r²SCAN+rVV10 run on eta-carbide-type Cu3Ti3O, Ag at the Cu position (6-fold site), 1/12 substitution finished: average DOS within approximately ±0.4 eV of the Fermi level = 0.841 states/eV per atom
DFT (LDA) run on Hf-Au-Ag compound HfAuAg (P4/nmm, No. 129) finished: average DOS within approximately ±0.4 eV of the Fermi level = 0.410 states/eV per atom
DFT-HSE06 run on LaPt3Sb (lanthanum platinum antimonide) (I4mm, No. 107), neutral Sb self-interstitial, 25-atom supercell finished: average DOS within approximately ±0.4 eV of the Fermi level = 0.355 states/eV per atom
DFT-HSE06 run on V2AlN (vanadium aluminum nitride) (P63/mmc, No. 194) finished: average DOS within approximately ±0.4 eV of the Fermi level = 0.503 states/eV per atom
DFT-r2SCAN run on β-MoB2, Re at the Mo position, 1/8 substitution finished: average DOS within approximately ±0.4 eV of the Fermi level = 0.262 states/eV per atom
DFT-r2SCAN run on Sc4SnBiN2 (scandium tin bismuth nitride) (P-6m2, No. 187), O at the N position, 1/8 substitution finished: average DOS within approximately ±0.4 eV of the Fermi level = 0.448 states/eV per atom
mBEEF run on Nb3HfC2N2 (Cm, No. 8) finished: average DOS within approximately ±0.4 eV of the Fermi level = 0.357 states/eV per atom
DFT-PBEsol run on La5Ge2Te (Fmmm, No. 69), Sn at the Ge position (site 2 of 2), 1/8 substitution finished: average DOS within approximately ±0.4 eV of the Fermi level = 1.155 states/eV per atom
DFT-PBEsol run on Mn-Co-Ni compound Mn3Co5Ni2 (P4/mmm, No. 123), Ir at the Co position (site 3 of 3), Ir doping level: 10% (remark: not the ground state) finished: average DOS within approximately ±0.4 eV of the Fermi level = 1.399 states/eV per atom, spin polarization near the Fermi level = -3.88 %, total spin moment m_s of the cell = 17.95 μ_B, largest on-site spin moment = 1.728 μ_B
DFT (LDA) run on La5NiTe2 (Pbam) finished: average DOS within approximately ±0.4 eV of the Fermi level = 1.141 states/eV per atom
DFT-r2SCAN run on Co2B (cobalt boride) (I4/mcm, No. 140), As at the Co position, 1/16 substitution finished: average DOS within approximately ±0.4 eV of the Fermi level = 0.605 states/eV per atom, spin polarization near the Fermi level = -54.02 %, total spin moment m_s of the cell = 16.91 μ_B, largest on-site spin moment = 1.562 μ_B
DFT (LDA) run on CrAg3Se4 (P-43m), Cd substituting for Ag, 16.7% Cd finished: average DOS within approximately ±0.4 eV of the Fermi level = 0.345 states/eV per atom, spin polarization near the Fermi level = 68.81 %, total spin moment m_s of the cell = 3.03 μ_B, largest on-site spin moment = 1.738 μ_B
DFT-r2SCAN run on RuCuAl4 (I4/mmm), Ag substituting for Ru, 1 in 4 finished: average DOS within approximately ±0.4 eV of the Fermi level = 0.370 states/eV per atom
HISS run on Sr-Mg compound Sr4Mg3 (Cmmm, No. 65), Li at the Mg position, 1/12 substitution finished: average DOS within approximately ±0.4 eV of the Fermi level = 0.874 states/eV per atom
OFR2 run on Nb-Au compound NbAu2 (P6/mmm, No. 191), Ag at the Nb position, 1/9 substitution finished: average DOS within approximately ±0.4 eV of the Fermi level = 0.419 states/eV per atom
r²SCAN+rVV10 run on Sr-Cu compound SrCu (P63/mmc, No. 194) (remark: doubtful) finished: average DOS within approximately ±0.4 eV of the Fermi level = 0.535 states/eV per atom